When a neutral interstitial N atom in monoclinic ZrFe₁₀Si₂ [C2/m] (26-atom supercell) is calculated with GGA-PBEsol (remark: doubtful: it relaxed to a cell whose proportions differ from the given one's by over 8%), the density of states within about 0.4 eV of the Fermi energy is 1.007 states/eV per atom, the spin polarization P close to the Fermi level is -15.80 %, the net magnetic moment of the simulation cell (spin only) is 32.27 μ_B and the largest atomic spin magnetic moment is 2.187 μ_B. When N substituting for S in Zr2AgS4 [Fd-3m] (1 in 32) is calculated with HSE, the density of states within about 0.4 eV of the Fermi energy is 0.302 states/eV per atom. We ran GGA-PBEsol on hexagonal CaPd₃Al₂ [P6/mmm] (remark: doubtful) and found that its density of states within about 0.4 eV of the Fermi energy is 0.280 states/eV per atom. We ran r²SCAN on the neutral Zn vacancy in tetragonal TaPd₉Zn₂ [P4/mmm] (48-atom supercell) and found that its density of states within about 0.4 eV of the Fermi energy is 0.721 states/eV per atom. We ran WC on substitutional Mn on the Cu site (site 1 of 4) in zeta-Cu₁₀Sn₃ [P6₃/m] (substitution level 1/20) and found that its density of states within about 0.4 eV of the Fermi energy is 0.267 states/eV per atom, its spin polarization P close to the Fermi level is -15.56 %, its net magnetic moment of the simulation cell (spin only) is 4.013 μ_B and its largest atomic spin magnetic moment is 3.728 μ_B. We ran GGA-PBEsol on substitutional Nb on the Fe site (next to 4 Al and 4 Fe) in D03 triiron aluminide (substitution level 1/24) and found that its density of states within about 0.4 eV of the Fermi energy is 0.999 states/eV per atom, its spin polarization P close to the Fermi level is -18.98 %, its net magnetic moment of the simulation cell (spin only) is 42.23 μ_B and its largest atomic spin magnetic moment is 2.349 μ_B. When substitutional Pd on the Pt site in orthorhombic Mo₅RuPtAl [Pmm2] (substitution level 1/4) is calculated with r2SCAN+rVV10, the density of states within about 0.4 eV of the Fermi energy is 0.580 states/eV per atom. When La3IrIn3Sn2 [P-62m] is calculated with HSE, the density of states within about 0.4 eV of the Fermi energy is 0.262 states/eV per atom, the shear modulus (VRH average) is 48.80 GPa, the E_VRH is 119.2 GPa, the single-crystal elastic constant C11 is 121.0 GPa, the single-crystal elastic constant C12 is 38.74 GPa and the single-crystal elastic constant C13 is 47.34 GPa. We ran r²SCAN on substitutional Cu on the Ir site (next to 12 Ir) in hexagonal RuIr₃ [P-6m2] (substitution level 1/27) and found that its density of states within about 0.4 eV of the Fermi energy is 0.993 states/eV per atom. When substitutional Na on the Ca site in rhombohedral Ba₂CaBiO₆ [R-3] (substitution level 1/4) is calculated with r2SCAN+SOC, the density of states within about 0.4 eV of the Fermi energy is 0.906 states/eV per atom. We ran vdW-DF-cx on substitutional Bi on the Ru site in orthorhombic bilayer strontium ruthenate [Ccce] (substitution level 1/8) and found that its density of states within about 0.4 eV of the Fermi energy is 0.454 states/eV per atom, its spin polarization P close to the Fermi level is -15.39 %, its net magnetic moment of the simulation cell (spin only) is 10.5 μ_B and its largest atomic spin magnetic moment is 1.115 μ_B. When the neutral Cu vacancy (site 7 of 7) in orthorhombic RhAuCu₁₄ [Amm2] (48-atom supercell) is calculated with r²SCAN, the density of states within about 0.4 eV of the Fermi energy is 0.374 states/eV per atom. When FeGa [R-3m] is calculated with SOGGA, the density of states within about 0.4 eV of the Fermi energy is 0.719 states/eV per atom, the spin polarization P close to the Fermi level is -38.01 % and the largest atomic spin magnetic moment is 2.314 μ_B. When tetragonal Ca₂MgNi₄Sb₃ [P-4m2] is calculated with r²SCAN, the density of states within about 0.4 eV of the Fermi energy is 0.529 states/eV per atom. When the neutral Au vacancy in tetragonal BaCaMgAu₂ [I-4m2] (25-atom supercell) is calculated with LDA, the density of states within about 0.4 eV of the Fermi energy is 0.631 states/eV per atom. When tetragonal ZrRuAu₂ [P4/mmm] is calculated with HSE (remark: doubtful), the density of states within about 0.4 eV of the Fermi energy is 0.138 states/eV per atom.